ErFe4Ge2 (space group Pnnm) by DFT (r2SCAN) (remark: 4f moments left out) → total magnetic moment per atom 1.39 μB per atom
triclinic Ga₉La₁₀MgO₃₀ (space group P1̄) by DFT (r2SCAN) → formation energy -2.96 eV atom⁻¹